Computed values

- SrPbMo2O8 (I-4), +0.8% uniaxial strain along [001]: MACE-MPA-0 (machine-learned potential) energy relative to the unstrained cell 0.196 meV/atom, uniaxial stress, positive in tension 0.516 GPa
- 1T-Lu2CCl2: LDA elastic constant C13 13.30 GPa, elastic constant C33 47.47 GPa, elastic constant C44 9.33 GPa, Poisson's ratio (Hill average) 0.254
- PbCdTe2 (R3m): PBEsol hole mass (harmonic mean over directions) 0.446 m_e
- V3Ca2O8 (C2/m): LDA calculated band gap 0.00 eV
- La5As4Bi (I4/mmm): SevenNet-0 (machine-learned potential) formation energy -1.43 eV/atom
- GaTlSeTe (R3m): HSE06+D3(BJ) calculated smallest direct gap 0.162 eV
- In2Al4P3As3 (P3m1): WC (remark: doubtful: it includes the strain energy of another functional's geometry) formation energy -0.40 eV/atom
- Al2Cu2NiPtTi2 (P-4m2): PBEsol lowest optical phonon at the zone centre (negative if imaginary) 67.08 cm⁻¹
- Ga2Al4FeSc2 (I4/mmm): HSEsol density of states within about 0.2 eV of the Fermi level 0.325 states/eV per atom, shear modulus (Hill average) 57.26 GPa, Young's modulus (Hill average) 144.3 GPa, elastic constant C11 183.6 GPa, elastic constant C12 62.50 GPa, elastic constant C13 52.15 GPa
- Pt2B (Pnnm), at 8 GPa: PBEsol calculated band gap 0.00 eV
- SrCu2SnSb2 (P-3m1): PBEsol lowest optical phonon at the zone centre (negative if imaginary) 32.00 cm⁻¹
- CoMo5 (C2/m): PBEsol lowest optical phonon at the zone centre (negative if imaginary) 36.76 cm⁻¹